Calculated properties

trigonal Al₃SbTe₃ (space group P3̄m1, No. 164); the study of doping limits (r2SCAN+rVV10, against HSE06's band edges); p-type dopability limit above the valence band edge 1.05 eV; E_CBM − E_pin for n-type doping -0.15 eV; lower of the two doping limits, each measured into the gap from its band edge -0.15 eV
orthorhombic RhCdIn (space group Fddd, No. 70); r2SCAN; mass density 9.27 g/cc; energy above the convex hull of competing phases 56 meV per atom; crystal binding energy relative to isolated atoms 3.29 eV/atom; D(EF) 0.44 per eV per atom
orthorhombic NiSeO₄ (nickel selenate) (space group Cmcm, No. 63), (112) slab; r2SCAN+U+rVV10; ionization energy (IE) calculated with a semilocal XC functional 8.42 eV; semilocal EA 5.20 eV
trigonal Y₆Nb₃C₈ (space group P3̄1m, No. 162); r2SCAN; maximum on-site magnetic moment 0.03 Bohr magnetons; saturation magnetisation μ_0M_s 0.04 T; unsigned degree of spin polarisation at EF 17 %
rhombohedral Cu₁₁S₉ (space group R3m, No. 160); r2SCAN; magnetization M 0.0 Bohr magnetons per atom
(011) triclinic Be₃Zn₅As₄I₄ surface (space group P1, No. 1), against: water; r2SCAN+rVV10; ionization energy (IE) calculated with a semilocal XC functional 5.50 eV; semilocal EA 2.95 eV
cubic ordered InAs₀.₂₅P₀.₇₅ (space group P4̄3m, No. 215); HSE06+D3; heat of formation -0.3 eV/atom
Zn2BeS3 (space group Cc); HSE06; calculated smallest valence-to-conduction band separation at the same k-point 4.27 eV
Pt3Au3Zn2Al4 (space group P-3m1), (01-12) surface; r2SCAN; surface energy γ 1.0 J m-2
CuPt-ordered GaAs₀.₅P₀.₅ (space group R3m, No. 160); r2SCAN; mass density 4.74 g/cc; energy above the convex hull of competing phases 10 meV per atom; crystal binding energy relative to isolated atoms 3.46 eV/atom
CsTa68S8 (space group P4/mmm); r2SCAN; mean specific surface energy of the Wulff polyhedron 0.38 J m-2; percentage of total facet area from the dominant form in the equilibrium morphology 88 %; Wulff shape flatness 13.57; elongation of the equilibrium crystal shape 1; particle sphericity from the Wulff construction 0.37
rhombohedral GaGeSe (space group R3̄m, No. 166); HSE06+D3; calculated band gap Eg 1.0 eV